First-principles data

Task: estimate the r²SCAN result for Ru2IrO5 (C2/c).
Answer: mean atomic volume 10.8 Å^3/atom

Q: What does r²SCAN give for Sr2RuH6 (Fm-3m)?
A: The shear elastic modulus is 35 GPa and the tensile modulus is 85 GPa.

Task: estimate the r²SCAN result for Li3Mn8Al5 (I4/mmm).
Answer: E_form -0.13 eV atom⁻¹

Task: estimate the G0W0's levels and their symmetry (from r²SCAN, with HSE06's spin-orbit coupling) result for thallium bismuth selenide (R-3m) (start: r²SCAN).
Answer: G₀W₀ margin of the topological class 0.02 eV and signed inversion gap at the G0W0 level (negative when bands are inverted) 0.02 eV

Q: What does r²SCAN give for Fe2PdAl3 (Pmmm)?
A: The bulk modulus K is 143 GPa.

Q: What does r²SCAN give for ZrMn6Ge5Sb (P-6m2)?
A: The mass per unit volume is 7.82 g/cc, the ΔE vs. competing phases is 66 meV per atom, the atomization energy per atom is 3.85 eV atom⁻¹ and the electronic density of states at the Fermi level N(EF) is 0.35 per eV per atom.

Task: estimate the spin-polarised G0W0@HSE06 (with PBEsol+U's spin-orbit coupling added) result for VS (P63/mmc).
Answer: conduction band edge spin splitting (HSE06+G0W0 with SOC) 0.00 eV, fundamental gap from one-shot GW on top of HSE06 including spin–orbit effects 2.56 eV and E(lowest empty d) − E_CBM (G₀W₀/HSE06 + SOC) 0.00 eV

Q: What does r²SCAN+rVV10 give for Te2S5 (P3121)?
A: The theoretical band gap Eg is 1.16 eV.

Task: estimate the r²SCAN result for CuIn2Ge2N5 (Cmc21).
Answer: mean atomic volume 13.5 Å^3/atom

Q: What does r²SCAN, Reuss's bound at 300 K give for LuZn11 (Pm-3m)?
A: The r2SCAN Reuss-averaged bulk modulus at 300 K is 87.0 GPa.

Q: What does r²SCAN give for the (102) thorium sesquiselenide surface (Pnma)?
A: The vacuum work function is 3.81 eV.

Task: estimate the r²SCAN result for MoMn (Pm-3m).
Answer: net spin moment 0.71 Bohr magnetons per atom

Q: What does r²SCAN+U give for MgCoO2 (P3m1)?
A: The mean atomic volume is 11.9 Å^3/atom.

Task: estimate the r²SCAN result for In7Si (Im-3m).
Answer: mass per unit volume 6.85 g/cc, ΔE vs. competing phases 196 meV per atom, atomization energy per atom 2.49 eV atom⁻¹ and electronic density of states at the Fermi level N(EF) 0.50 per eV per atom

Task: estimate the r²SCAN+U result for Mg7Mn5V4O16 (P-4m2).
Answer: E(lowest collinear) − E(spin spiral) 2.6 meV per magnetic atom, spin-spiral twist rate q 252 ° per nm, pitch length of the magnetic spiral 14 Å and angular deviation δθ from collinearity for the nearest twisted spin pair in the magnetic spiral 77 degrees

Task: estimate the r²SCAN result for SrYSnSb3 (R-3m).
Answer: theoretical band gap Eg 0.00 eV

Q: What does r²SCAN+rVV10 give for Sb4Se5S (P-3m1)?
A: The mean atomic volume is 26.8 Å^3/atom.

Q: What does r²SCAN give for Be2B6O11 (P-1)?
A: The net spin moment is 0.00 Bohr magnetons per atom.

Q: What does HSE give for Ba2CuNbO6 (Fm-3m)?
A: The theoretical minimum vertical gap between the valence and conduction bands is 2.13 eV, the mass per unit volume is 6.77 g/cc and the ΔE vs. competing phases is 81 meV per atom.

Q: What does r²SCAN+U give for FeF5 (I41md)?
A: The E_form is -1.73 eV atom⁻¹.

Task: estimate the HSEsol result for Pb2SbBr (R-3m).
Answer: net spin moment 0.00 Bohr magnetons per atom

Q: What does r²SCAN give for Cs4LiInSn3 (Cc)?
A: The theoretical band gap Eg is 0.94 eV.

Q: What does r²SCAN+U give for NiGeRuO5 (P-1)?
A: The mean atomic volume is 10.2 Å^3/atom.

Task: estimate the r²SCAN result for SrGa2S4 (Ama2).
Answer: mass per unit volume 3.54 g/cc and atomization energy per atom 4.12 eV atom⁻¹